DFT results

formula, symmetry, system, functional, density of states within about 0.4 eV of the Fermi level [states/eV per atom]
CoAu2CuSn4, P3m1, -, PBEsol, 0.487
Au₇Ag₂In₂, C2/m, "neutral Au vacancy (11-fold site), simulation box of 33 atoms", r2SCAN+SOC, 0.305
211 MAX phase Ta₂AlC, -, "Sn dopant on an Al site, 1 of 8 replaced", r2SCAN, 0.322
TiVCSi, Pmm2, "neutral vanadium on the Ti site (12-fold site), simulation box of 32 atoms", LDA, 0.670